Simulation summary

TlCe(CO<sub>3</sub>)<sub>2</sub> (No. 15)
functional: r2SCAN+U
Ce spin moment magnitude (with SOC): 0.94 Bohr magnetons
net spin moment with SOC: 0.99 μB per formula unit

AcRhPO (No. 129)
functional: r²SCAN
Rh spin moment magnitude (with SOC): 0.28 Bohr magnetons
net spin moment with SOC: 0.32 μB per formula unit

Ni<sub>2</sub>Au<sub>8</sub>Zn (No. 12)
functional: r²SCAN
Ni spin moment magnitude (with SOC): 0.24 Bohr magnetons

Cs3OsCl7 (P4/mbm)
functional: r2SCAN+rVV10
Os spin moment magnitude (with SOC): 1.10 Bohr magnetons

K<sub>3</sub>Ce<sub>3</sub>PaS<sub>8</sub> (No. 166)
functional: r2SCAN+rVV10
Ce spin moment magnitude (with SOC): 0.99 Bohr magnetons
Pa spin moment magnitude (with SOC): 0.79 Bohr magnetons
net spin moment with SOC: 3.90 μB per formula unit

Ba<sub>3</sub>Cr<sub>2</sub>NpO<sub>9</sub> (No. 164)
functional: r2SCAN+U
Cr spin moment magnitude (with SOC): 2.39 Bohr magnetons
Np spin moment magnitude (with SOC): 0.88 Bohr magnetons

CsNpO<sub>2</sub>(CO<sub>3</sub>) (No. 194)
functional: r²SCAN
Np spin moment magnitude (with SOC): 1.49 Bohr magnetons

LiAmSe<sub>2</sub> (No. 166)
functional: r²SCAN
Am spin moment magnitude (with SOC): 5.79 Bohr magnetons
Se spin moment magnitude (with SOC): 0.12 Bohr magnetons
net spin moment with SOC: 5.86 μB per formula unit

TaCoRuIr (No. 47)
functional: r²SCAN
Co spin moment magnitude (with SOC): 1.33 Bohr magnetons

HfNbRu<sub>2</sub> (No. 225)
functional: r²SCAN
Ru spin moment magnitude (with SOC): 0.17 Bohr magnetons
net spin moment with SOC: 0.28 μB per formula unit

Mn<sub>3</sub>CrTe<sub>4</sub> (No. 164)
functional: r²SCAN
Mn spin moment magnitude (with SOC): 4.35 Bohr magnetons
Cr spin moment magnitude (with SOC): 3.64 Bohr magnetons
net spin moment with SOC: 0.97 μB per formula unit

K<sub>2</sub>EuTa<sub>5</sub>O<sub>15</sub> (No. 55)
functional: r²SCAN
Eu spin moment magnitude (with SOC): 6.07 Bohr magnetons
net spin moment with SOC: 5.98 μB per formula unit

Ca<sub>3</sub>Sc<sub>2</sub>NpN<sub>6</sub> (No. 12)
functional: r²SCAN
Np spin moment magnitude (with SOC): 1.04 Bohr magnetons
net spin moment with SOC: 0.95 μB per formula unit

CuPtTaO<sub>6</sub> (No. 102)
functional: r2SCAN+U
Cu spin moment magnitude (with SOC): 0.87 Bohr magnetons
Pt spin moment magnitude (with SOC): 0.17 Bohr magnetons
O spin moment magnitude (with SOC): 0.13 Bohr magnetons
net spin moment with SOC: 1.89 μB per formula unit

Rb<sub>2</sub>InNpBr<sub>6</sub> (No. 14)
functional: r2SCAN+rVV10
Np spin moment magnitude (with SOC): 3.62 Bohr magnetons
net spin moment with SOC: 3.88 μB per formula unit

Hg<sub>3</sub>CrSe<sub>2</sub>F<sub>6</sub> (No. 164)
functional: r2SCAN+U+rVV10
Cr spin moment magnitude (with SOC): 1.63 Bohr magnetons
net spin moment with SOC: 2.00 μB per formula unit

Na2MnNp2S6 (C2/m)
functional: r²SCAN
Mn spin moment magnitude (with SOC): 4.36 Bohr magnetons
Np spin moment magnitude (with SOC): 2.75 Bohr magnetons

Ca<sub>2</sub>YbCu<sub>2</sub>O<sub>4</sub>Br<sub>2</sub> (No. 139)
functional: r2SCAN+U+rVV10
Yb spin moment magnitude (with SOC): 0.55 Bohr magnetons
Cu spin moment magnitude (with SOC): 0.34 Bohr magnetons

EuV<sub>2</sub>O<sub>6</sub>(IO<sub>3</sub>) (No. 57)
functional: r²SCAN
Eu spin moment magnitude (with SOC): 5.94 Bohr magnetons
net spin moment with SOC: 5.98 μB per formula unit

Ti<sub>2</sub>MnFePt<sub>2</sub>Ga<sub>2</sub> (No. 115)
functional: r²SCAN
Mn spin moment magnitude (with SOC): 3.65 Bohr magnetons
Fe spin moment magnitude (with SOC): 2.36 Bohr magnetons
net spin moment with SOC: 1.83 μB per formula unit

rhombohedral AgPuF6 (R-3)
functional: r²SCAN
Pu spin moment magnitude (with SOC): 2.61 Bohr magnetons
net spin moment with SOC: 2.84 μB per formula unit

La<sub>2</sub>Pu<sub>2</sub>O<sub>7</sub> (No. 227)
functional: r2SCAN+U
Pu spin moment magnitude (with SOC): 3.39 Bohr magnetons
net spin moment with SOC: 7.69 μB per formula unit

Mg8CoSn2 (C2/m)
functional: r²SCAN
Co spin moment magnitude (with SOC): 1.42 Bohr magnetons

monoclinic K2Y2UTe6 (C2/m)
functional: r2SCAN+rVV10
U spin moment magnitude (with SOC): 2.02 Bohr magnetons